Within r2SCAN meta-GGA, Ti$_{3}$HfN$_{4}$ (Cmmm) is found to have a volume per atom of 10.1 Å³/atom. α-diniobium carbide (Pnma) was studied in r2SCAN meta-GGA, where its volume per atom equals 14.1 Å³/atom. Within r2SCAN meta-GGA, RhSrF$_{6}$ (P$\bar{1}$) is found to have a volume per atom of 12.7 Å³/atom. NaFe4Sb12 (Im-3) was studied in r2SCAN meta-GGA, where its volume per atom equals 23.1 Å³/atom.